Computed values

Calculations on C in an interstitial position (C_i) in rock-salt MgO (+4 charge state, 1 × 10²⁰ defects per cm³, excluding phonon scattering by free carriers) with HSE06 (partly with r2SCAN force constants) + T-matrix and Boltzmann transport (remark: the same calculation in r2SCAN missed its lab check on dopants that give free carriers; the defect's scattering is probably a little low) yield a reduction in lattice thermal conductivity at 300 K of 39 % and a 300 K thermal resistivity rise due to defects of 12 m K/kW.

Calculations on a Ga-on-C substitution (Ga_C) in 3C-SiC (F-43m, cubic) (1 × 10^20 defects per cm^3, each with charge +1 and 2 unpaired electrons, no phonon scattering by free carriers) with HSE06 (partly with r2SCAN force constants) + T-matrix and Boltzmann transport (remark: the same calculation in r2SCAN missed its lab check on dopants that give free carriers; the defect's scattering is probably a little low; leaves out scattering by the defect's spin or reorientation; may not be converged in the phonon mesh; rough, as its electronic state depends on the k-points) yield a reduction in lattice thermal conductivity at 300 K of 68 % and a 300 K thermal resistivity rise due to defects of 3.9 m K/kW.

With HSE06 (partly with r2SCAN force constants) + T-matrix and Boltzmann transport, we obtain for interstitial B in wurtzite GaN (P63mc) (charge +1, no free-carrier scattering, 1e20 defects/cm³, averaged over directions) (remark: the same calculation in r2SCAN missed its lab check on dopants that give free carriers; the defect's scattering is probably a little low) a reduction in lattice thermal conductivity at 300 K of 47 % and a 300 K thermal resistivity rise due to defects of 3.8 m K/kW.

With r2SCAN + T-matrix and Boltzmann transport, we obtain for P on N's site in beta-Si3N4 (P63/m) (6h N site, charge -2, P relaxed off the site, no free-carrier scattering, 1e20 defects/cm³, averaged over directions) (remark: this method missed its lab check on dopants that give free carriers; the defect's scattering is probably a little low; this method makes the pure crystal's conductivity far too high; a defect's relative effect may be much too large) a reduction in lattice thermal conductivity at 300 K of 60 %.

With PBEsol (partly with r2SCAN force constants) + T-matrix and Boltzmann transport, we obtain for Sb on Zn's site in ZnInGaO4 (R3m) (ordered model, charge +2, 1 unpaired electron, no free-carrier scattering, 1e20 defects/cm³, averaged over directions) (remark: the same calculation in r2SCAN missed its lab check on dopants that give free carriers; the defect's scattering is probably a little low; leaves out scattering by the defect's spin or reorientation; the real, disordered material conducts heat much less well; probably a little high, from the phonon mesh) a reduction in lattice thermal conductivity at 300 K of 32 % and a 300 K thermal resistivity rise due to defects of 21 m K/kW.

Calculations on a substitutional Bi dopant (Bi_C) in cubic diamond (C) (charge 0, 1 unpaired e⁻, defect conc. 1E20/cm³) with PBEsol (partly with r2SCAN force constants) + T-matrix and Boltzmann transport (remark: the same calculation in r2SCAN missed its lab check; leaves out scattering by the defect's spin or reorientation; from a small supercell, whose images affect the defect strongly) yield a reduction in lattice thermal conductivity at 300 K of 84 % and a 300 K thermal resistivity rise due to defects of 2.2 m K/kW.

With PBEsol (partly with r2SCAN force constants) + T-matrix and Boltzmann transport, we obtain for a Gd-on-In substitution (Gd_In) in ZB InAs (neutral charge state, defect density 1×10²⁰ cm⁻³) (remark: the same calculation in r2SCAN missed its lab check; the host's gap nearly or wholly closes in this functional) a reduction in lattice thermal conductivity at 300 K of 50 % and a 300 K thermal resistivity rise due to defects of 47 m K/kW.